DFT results

Q: What does OFR2 give for BaFeSbO6 (space group #149) (no spin) (remark: doubtful: it includes the strain energy of another functional's geometry)?
A: The energy relative to the ferromagnetically initialized state is 1162 meV per Fe atom.

Q: What does BEEF-vdW give for Fe2AlGe (space group Fmm2) (spins alternating (010) planes) (remark: doubtful: it includes the strain energy of another functional's geometry)?
A: The energy relative to the ferromagnetically initialized state is 0.34 meV per Fe atom.

Q: What does r²SCAN give for LaTa2Fe3 intermetallic (space group #123) (spins alternating (100) planes) (remark: doubtful: it includes the strain energy of another functional's geometry)?
A: The energy relative to the ferromagnetically initialized state is -25.49 meV per Fe atom.

Task: estimate the r²SCAN result for CaFeSi2O6 (space group C2/c) (spins alternating (001) planes) (remark: doubtful: the cells may be in different spin or electronic states, so their differences needn't come from the stated change).
Answer: energy relative to the ferromagnetically initialized state -62.07 meV per Fe atom

Q: What does r²SCAN give for the ytterbium iron germanide YbFe2Ge2 (space group #139) (spins alternating (110) planes)?
A: The energy relative to the ferromagnetically initialized state is 74.65 meV per Fe atom.

Q: What does r²SCAN give for Fe2Pd6Au intermetallic (space group #69) (spins alternating (010) planes) (remark: doubtful: it includes the strain energy of another functional's geometry)?
A: The energy relative to the ferromagnetically initialized state is 39.20 meV per Fe atom.

Q: What does r²SCAN give for the iron indium boride Fe3In2B2 (space group #65) (spins alternating (100) planes) (remark: doubtful: it includes the strain energy of another functional's geometry)?
A: The energy relative to the ferromagnetically initialized state is 47.32 meV per Fe atom.

Q: What does r²SCAN+rVV10 give for trigonal iron thiogallate (no spin)?
A: The energy relative to the ferromagnetically initialized state is 316.0 meV per Fe atom.

Q: What does r²SCAN+rVV10 give for FeSnPb intermetallic (space group #46) (spins alternating (110) planes) (remark: doubtful: it includes the strain energy of another functional's geometry)?
A: The energy relative to the ferromagnetically initialized state is 160.9 meV per Fe atom.

Task: estimate the OFR2 result for iron distannide (FeSn2) (space group #70) (spins alternating (010) planes) (remark: doubtful: it includes the strain energy of another functional's geometry).
Answer: energy relative to the ferromagnetically initialized state 118.8 meV per Fe atom

Q: What does RPA@PBEsol give for Ta2WFe intermetallic (space group #123) (no spin) (remark: doubtful: it includes the strain energy of another functional's geometry)?
A: The energy relative to the ferromagnetically initialized state is 93.24 meV per Fe atom.

Q: What does BEEF-vdW give for the hafnium niobium iron germanide Hf2NbFe4Ge4 (space group #71) (no spin) (remark: doubtful: it includes the strain energy of another functional's geometry)?
A: The energy relative to the ferromagnetically initialized state is 56.82 meV per Fe atom.